Computed values

formula	case	method	remark	result
InGaZnO4 quenched into the amorphous state at 270 K ps⁻¹	O atom (bonded to 2 Ga and 1 Zn; 3.37 Å from the defect) at an O vacancy (charge +2; the missing O was bonded to 1 In and 2 Zn; nearest metals Zn at 2.6 Å, Zn at 2.7 Å, In at 3.1 Å, Zn at 3.5 Å and Ga at 3.6 Å)	HSE06 on r2SCAN geometries	such values missed their lab check; a learned potential made the glass; includes a lasting rearrangement of the glass; the sign means little, as η is near 1	NQCC C_Q for ¹⁷O 3.64 MHz
amorphous InGaZnO_x (In/Ga/Zn molar ratio 4/2/3)	O atom (of a hydroxyl; neighbours In at 2.22 Å (which has 6 O), In at 2.29 Å (6 O), In at 2.36 Å (7 O); H at 0.971 Å; 0.97 Å from the defect) at interstitial H (charge +1; as a hydroxyl; nearest metals In at 2.7 Å, Ga at 2.7 Å, In at 2.8 Å, In at 2.8 Å and Ga at 3.2 Å)	LAK on r2SCAN geometries	such values missed their lab check; a learned potential made the glass	NQCC C_Q for ¹⁷O -7.01 MHz; quadrupolar asymmetry parameter η_Q 0.16
amorphous InGaZnO_x (In/Ga/Zn molar ratio 2/1/2)	O atom (bonded to 1 In, 1 Ga and 1 Zn; 1.57 Å from the defect) at interstitial H (charge -1; as a hydroxyl; nearest metals Zn at 2.3 Å, Ga at 2.5 Å, Ga at 2.5 Å, Zn at 2.6 Å and Zn at 2.8 Å)	DFT (r2SCAN)	such values missed their lab check; a learned potential made the glass; metals trap two of the electrons, and in HSE06 such forms are almost never as stable as charge +1	NQCC C_Q for ¹⁷O -3.49 MHz; quadrupolar asymmetry parameter η_Q 0.69
amorphous InGaZnO_x (In/Ga/Zn molar ratio 2/1/1)	O atom (bonded to 1 In and 2 Ga at 1.86 to 2.12 Å), non-defective cell, melt-quench realization 2	r2SCAN with semicore states	such values missed their lab check; a learned potential made the glass	NQCC C_Q for ¹⁷O 5.72 MHz
amorphous InGaZnO_x (In/Ga/Zn molar ratio 3/1/2)	O atom (bonded to 4 Zn; 2.91 Å from the defect) at an O vacancy holding one H (charge +1; as H on metal; the missing O was bonded to 2 In and 2 Zn; nearest metals Zn at 1.9 Å, In at 2.1 Å, In at 2.9 Å, Zn at 3.1 Å and Ga at 3.1 Å)	DFT (r2SCAN)	such values missed their lab check; a learned potential made the glass	NQCC C_Q for ¹⁷O 0.86 MHz; quadrupolar asymmetry parameter η_Q 0.65